Simulation summary

HSE06 hybrid DFT gives Hg8GaGe2AsTe16 (P-4) a calculated bandgap of 0.10 eV.
HSE06 hybrid DFT gives Cs2PtSn3 (P-62m) a calculated bandgap of 0.00 eV.
HSE06 hybrid DFT predicts that Y11ThTa3TcO28 (P2) has a calculated bandgap of 3.67 eV.
HSE06 hybrid DFT predicts that SnGe2Si (Pc) has a calculated bandgap of 0.90 eV.